PET-OMat-S (machine-learned potential) run on AlB2P3 (space group P3m1, no. 156), Zn_Al, site fraction 1/4 finished: substitution energy E_sub = 0.3 eV
MACE-MPA-0 (machine-learned potential) run on BaAl4 (space group Immm, no. 71), V_Al (q = 0) (4-fold site), in-plane strain: -3% biaxial, plane: (100), cell size: 25 atoms, μ_Ba at the Ba-rich limit finished: ΔE_f = 0.7 eV
SevenNet-0 (machine-learned potential) run on NaLiTaNbO6 (space group R3, no. 146) finished: cell volume per atom = 12 Å3/atom
MEAM (force field) run on MnCoNi2(1 1 0) (space group F-43m, no. 216), 7.9-Å-thick slab finished: γ_surf = 1.6 J/m²
GGA-PBEsol run on ZrTi(10-10) (space group P-3m1, no. 164), 7.9-Å-thick slab finished: workfunction = 3.9 eV
GGA-PBE run on GaAl4AsSb4(0 1 0) (space group P1, no. 1), 4.3-Å-thick slab finished: conduction band minimum below the vacuum level = 3.7 eV
DFT-LDA run on TiFeCl6 (space group R3, no. 146), 2D form, 1L finished: net magnetization = 0.5 μ_B/atom
r²SCAN run on Fe3Pt, (111) thin film, thickness ≈ 9 Å finished: calculated E_g = 0.0 eV
r²SCAN run on Cs2ReCl6 (space group Fm-3m), neutral Re vacancy, 36-atom cell, from the pure elements finished: ΔE_f = 8.2 eV
PET-OMat-S (machine-learned potential) run on RuNi2Si6(1 1 0) (space group Immm, no. 71), 12.7-Å-thick slab finished: γ_surf = 1.1 J/m²
r²SCAN run on tetragonal Mn2As (space group P4/nmm), (001) surface, 19.0 Å film finished: workfunction = 3.8 eV
GGA-PBE run on cristobalite-type GeO2 (space group P4_12_12, no. 92) finished: heat of formation = -1.6 eV atom⁻¹; vs measured: GeO2 (amorphous): formation enthalpy -128.4 kcal/mol (298 K)
MACE-MPA-0 (machine-learned potential) run on Ge2SnSiO8 (space group P-1, no. 2) finished: heat of formation = -2.0 eV atom⁻¹
HSE06@PBE run on zinc-blende AlN(1 1 0), 7.7-Å-thick slab finished: ionization potential = 6.4 eV; vs measured: AlN (P63mc): ionisation energy 9.5 eV (air-exposed epitaxial film, unchanged after sputter and anneal, synchrotron ARUPS)
PW91 run on Mg4SnPbP4 (space group I-42m, no. 121) (remark: doubtful: the cell and its end members may not have kept one structure) finished: excess enthalpy over a mechanical mixture of P-4m2 Mg2PbP2 and P-4m2 Mg2SnP2 = 1.831 meV per atom
GGA-PBEsol run on Al3InN4 (space group P-43m) finished: calculated max. energy gap near E_F = 2.464 eV, calculated energy gap between occupied and unoccupied states = 2.464 eV